## KLuSe2 (P-3m1, #164), -2% biaxial strain in the (10-10) plane
r2SCAN results
unit cell dimension c: 7.651 Å
ρ: 5.633 g/cm3
average distance from each atom to its closest neighbor: 2.923 Å
min. K–1NN distance: 3.264 Å
longest K bond length in the first coordination shell: 3.269 Å
ε_zz (z normal to the (10-10) plane): 1.140 %

## Mo2TiSe6 (C2/m, #12)
rVV10 results
mean Mo-site bond distance (CN = 6): 2.615 Å

## SrPdAuGe2 (F222)
HSE06 results
calculated bandgap: 0.0 eV

## InGaAl2Sb4 (P-4m2)
PBEsol results
remark: doubtful
c-axis lattice thermal conductivity at 300 K: 12.66 W/m-K

## Ba2Sn3O8 (C2/m, #12), +0.75% biaxial strain in the (001) plane
HSE06 results
remark: without LO-TO splitting
highest optical phonon frequency at Γ: 628 cm-1

## ordered InTe0.25Se0.5S0.25 (Pm, #6)
HSE06+D3(BJ) results
electron effective mass: 0.15 mₑ

## Zr3InC (Pm-3m, #221)
HSE06 results
enthalpy of formation: -0.7 eV/atom

## ordered AuTlI1.5Br2.5 (P1, #1)
r2SCAN results
remark: doubtful: it includes the strain energy of another functional's geometry
enthalpy of mixing ΔH_mix from the C2/m end members AuTlBr4 and AuTlI4: -0.631 meV/atom